Calculated properties

With RPBE + defect scattering theory, we obtain for Ru2Si (ruthenium silicide) in Pnma, No. 62 (remark: not checked against measurements) a ρ0 per at.% excess Ru (dilute limit, Ru_Si antisites) of 42.9 μΩ cm and a residual resistivity rise per at.% of Si above stoichiometry, dilute limit, excess Si replacing Ru on the 4c Wyckoff site with closest neighbor Si at 2.45 Å of 51.8 μΩ cm.